formula & system & method & remark & result \\
\hline
Ti(NMe2)4 adsorbed on bare Cu(111) & molecular adsorbate, areal density 0.67 nm⁻² & rev-vdW-DF2 & the same calculation in r2SCAN+rVV10 missed its lab check & adsorption energy (negative if bound) -1.13 eV \\
AlMe2Cl adsorbed on bare anatase TiO2(001) & molecular adsorbate, areal density 0.78 nm⁻² & rev-vdW-DF2//r2SCAN+rVV10 & not checked against measurements; the real surface's reconstruction is left out; counts from the monomer, though the vapour can be largely dimers; at best metastable, as a reacted form is lower in r2SCAN+rVV10 & adsorption energy (negative if bound) -2.54 eV \\
butanal adsorbed on bare TiN(100) & molecular adsorbate, areal density 0.86 nm⁻² & vdW-DF2 & the same calculation in r2SCAN+rVV10 missed its lab check & adsorption energy (negative if bound) -1.17 eV \\
H$_2$S adsorption complex on Si$_{0.5}$Ge$_{0.5}$(100)-(2x1) at an chlorine coverage of one atom per dimer atom & molecular adsorbate, areal density 0.82 nm⁻² & rev-vdW-DF2//r2SCAN+rVV10 & not checked against measurements; one random arrangement of the alloy & adsorption energy (negative if bound) -0.15 eV \\
Ni(CO)4 adsorbed on bare NiAl(110) & coverage 1.08 per nm², intact & vdW-DF2 & the same calculation in r2SCAN+rVV10 missed its lab check; partly dissociated, with a bond stretched by over 18%; at best metastable, as a reacted form is lower in r2SCAN+rVV10 & adsorption energy (negative if bound) -0.46 eV \\
HI adsorbed on amorphous HfO2 with 6.7 OH per nm² & coverage 0.84 per nm², intact & ωB97M-V//r2SCAN+rVV10 & not checked against measurements; one small patch, and a learned potential made the glass; at best metastable, as a reacted form is lower in r2SCAN+rVV10 & adsorption energy (negative if bound) -0.59 eV \\
HCHO adsorbed on fluorinated α-Al2O3(0001), with 15.3 bridging F per nm² & coverage 0.73 per nm², intact & r2SCAN+rVV10 & not checked against measurements & adsorption energy (negative if bound) -0.20 eV \\
AlMe3 adsorbed on bare GaN(10-10) & coverage 1.01 per nm², intact & RPBE-D3//r2SCAN+rVV10 & not checked against measurements; partly dissociated, with a bond stretched by over 18%; counts from the monomer, though the vapour can be largely dimers; at best metastable, as a reacted form is lower in r2SCAN+rVV10 & adsorption energy (negative if bound) -2.10 eV \\
Ru(C6H6)(chd) adsorbed on Ru(0001) precovered with 3.8 CO per nm² & 1.59 nm² cell, chd: 1,3-cyclohexadiene & rev-vdW-DF2 & this method missed its lab check on clean surfaces & adsorption energy (negative if bound) -2.03 eV; change in adsorption energy from the clean surface (positive if weaker) -0.27 eV \\
atomic H adsorbed on 4H-SiC(0001), with one OH on each top Si atom & θ = 1.02 nm⁻² & HSE06-D3//r2SCAN+rVV10 & not checked against measurements; an idealized termination & adsorption energy (negative if bound) -0.02 eV; adsorption energy (against half a free H2 molecule) 2.24 eV \\
ZrCp(NMe2)3 adsorbed on α-quartz SiO2(0001) with 9.7 geminal silanols per nm² & molecular adsorbate, areal density 0.70 nm⁻² & RPBE-D3//r2SCAN+rVV10 & the same calculation in r2SCAN+rVV10 missed its lab check & adsorption energy (negative if bound) -0.72 eV \\
atomic H adsorbed on bare diamond(100), with symmetric dimers (2×1) & θ = 0.99 nm⁻² & rev-vdW-DF2//r2SCAN+rVV10 & the same calculation in r2SCAN+rVV10 missed its lab check & adsorption energy (negative if bound) -3.91 eV; adsorption energy (against half a free H2 molecule) -1.48 eV \\
MoO2I2 adsorbed on Mo(110) precovered with 10.7 O per nm² & 1.12 nm² cell & optB88-vdW//rev-vdW-DF2 & the same calculation in rev-vdW-DF2 missed its lab check on clean surfaces; the layer rearranges into a higher form than its reference, and a lower one may exist; it may split as it lands; the layer has a lower arrangement that the search missed & adsorption energy (negative if bound) -3.25 eV; change in adsorption energy from the clean surface (positive if weaker) 2.90 eV \\
Al(C2H5)3 adsorbed on Al-terminated RuAl(100) precovered with 1.9 tmm per nm² & 1.07 nm² cell, tmm: trimethylenemethane & r2SCAN+rVV10//rev-vdW-DF2 & the same calculation in rev-vdW-DF2 missed its lab check on clean surfaces & adsorption energy (negative if bound) -1.91 eV; change in adsorption energy from the clean surface (positive if weaker) -0.02 eV \\
EtCpH/Ni(111) & EtCpH: 1-ethylcyclopentadiene & RPBE//rev-vdW-DF2 & the same calculation in rev-vdW-DF2 missed its lab check & adsorption energy (negative if bound) 0.06 eV; formation energy (against CH4(g) and H2(g)) 8.01 eV \\
tBuOH adsorbed on bare W(110) & molecular adsorbate, areal density 0.88 nm⁻² & r2SCAN+rVV10 & this method missed its lab check & adsorption energy (negative if bound) -1.21 eV \\